## rhombohedral Ca3MoO6 (R-3, rhombohedral), Ta atom occupying a Mo lattice site (site 2 of 2), 1 out of 4
PBEsol results
substitution energy: -1.0 eV

## orthorhombic BN2Ti4 (Cmcm, orthorhombic), C atom occupying a N lattice site, 1 out of 12
PET-OMAD-S (machine-learned potential) results
substitution energy: 2.3 eV

## monoclinic ClNaO2 (C2/c, monoclinic), Se atom occupying a Cl lattice site, 1 out of 6
TM results
remark: doubtful: it includes the strain energy of another functional's geometry
substitution energy: -1.6 eV

## CsMo3S3 (P63/m), Ru substituting for Mo, 1 in 12
PBEsol results
substitution energy: 1.5 eV

## rhombohedral AlCu2GaSc4 (R-3m, rhombohedral), Pb atom occupying an Al lattice site, 1 out of 4
BEEF-vdW results
remark: doubtful: it includes the strain energy of another functional's geometry
substitution energy: 0.4 eV

## Bi2Ge3O9 (P63/m), Si substituting for Ge, 1 in 6
MACE-MPA-0+D3(BJ) (machine-learned potential) results
substitution energy: -3.5 eV

## Rb2CrH5 (P4/mmm), Cd substituting for Cr, 1 in 4
HSE06 results
remark: not the ground state
substitution energy: 2.3 eV

## orthorhombic Al3GaPt4Sr2 (C222, orthorhombic), K atom occupying a Sr lattice site, 1 out of 6
r2SCAN results
substitution energy: 1.9 eV

## hexagonal AlGaMg4Pd2 (P-6m2, hexagonal), Pt atom occupying a Pd lattice site (next to 3 Al and 8 Mg), 1 out of 8
SevenNet-0 (machine-learned potential) results
substitution energy: -0.8 eV

## orthorhombic Hg3Se2Te (Pmm2, orthorhombic), Sb atom occupying a Te lattice site, 1 out of 4
r2SCAN results
substitution energy: 1.0 eV

## tetradymite-type Sb2SeTe2, As atom occupying a Se lattice site, 1 out of 13
LDA results
remark: doubtful: it includes the strain energy of another functional's geometry
substitution energy: 0.9 eV

## L12 Rh3Ta (Pm-3m, cubic), Cd atom occupying a Ta lattice site, 1 out of 8
HSE06 results
remark: doubtful
substitution energy: 2.8 eV

## Ag2MnSnS4 (I-4), Al substituting for Sn, 1 in 4
PBEsol results
substitution energy: -1.4 eV

## orthorhombic GeN2Zn (Pna2_1, orthorhombic), Cu atom occupying a Zn lattice site, 1 out of 8
r2SCAN results
substitution energy: 2.3 eV

## m-LaNbO4, Se atom occupying a Nb lattice site, 1 out of 4
HSE06 results
substitution energy: 8.7 eV

## Ca2Cu4PtGe3 (C222), Al substituting for Ge (4-fold site), 1 in 9
r2SCAN results
substitution energy: -0.5 eV

## hexagonal BCo4La (P6/mmm, hexagonal), Sr atom occupying a La lattice site (20-fold site), 1 out of 6
PBEsol results
substitution energy: 1.4 eV

## monoclinic Ag2O3Se (P2_1/c, monoclinic), Ga atom occupying a Se lattice site, 1 out of 8
r2SCAN results
substitution energy: -0.5 eV

## beta-InSe (P63/mmc), Au substituting for In, 1 in 16
HSE06+D3(BJ) results
remark: doubtful
substitution energy: 2.5 eV

## triclinic C2Ge5Si6Sn (P1, triclinic), P atom occupying a Ge lattice site (site 1 of 5), 1 out of 10
r2SCAN results
substitution energy: 0.0 eV

## hexagonal MoSe8Ta2W (P-6m2, hexagonal), P atom occupying a Se lattice site (site 2 of 4), 1 out of 32
rMS-RPBEl results
remark: doubtful: it includes the strain energy of another functional's geometry
substitution energy: 1.2 eV

## rhombohedral CuIn4Pt2 (R-3m, rhombohedral), Pd atom occupying a Pt lattice site, 1 out of 8
r2SCAN results
substitution energy: 0.4 eV

## τ-AlMn, Zr atom occupying an Al lattice site, 1 out of 16
r²SCAN+rVV10 results
remark: doubtful: it includes the strain energy of another functional's geometry
substitution energy: 0.9 eV

## trigonal NOP (P3_2, trigonal), As atom occupying a P lattice site, 1 out of 18
r2SCAN results
remark: doubtful: the cell isn't fully relaxed
substitution energy: 3.4 eV

## monoclinic InScTe3 (Cc, monoclinic), Y atom occupying a Sc lattice site, 1 out of 6
MS-PBEl results
remark: doubtful: it includes the strain energy of another functional's geometry
substitution energy: -0.5 eV

## GaS (R-3m), Ir substituting for S, 1 in 14
rVV10 results
substitution energy: 3.6 eV

## tetragonal AuInMg2 (P4/mmm, tetragonal), Ge atom occupying an In lattice site, 1 out of 8
r²SCAN+SOC results
remark: doubtful
substitution energy: 0.4 eV

## orthorhombic Co2Si (Pnma, orthorhombic), Pt atom occupying a Co lattice site (site 1 of 2), 1 out of 16
r2SCAN results
substitution energy: -0.1 eV

## Hf4InN3 (P63/mmc), P substituting for N (site 2 of 2), 1 in 18
PBEsol results
substitution energy: 2.7 eV

## trigonal ordered SnS1.5Te0.5 (P3m1, trigonal), Al atom occupying a Sn lattice site (next to 3 S and 3 Te), 1 out of 8
rev-vdW-DF2 results
substitution energy: -1.5 eV

## β-Li3O4Ta, Pt atom occupying a Li lattice site (site 3 of 3), 1 out of 12
WC results
remark: doubtful: it includes the strain energy of another functional's geometry
substitution energy: 6.7 eV

## hexagonal AuBaCu (P-6m2, hexagonal), Ag atom occupying an Au lattice site, 1 out of 8
PET-OMat-S (machine-learned potential) results
substitution energy: 0.8 eV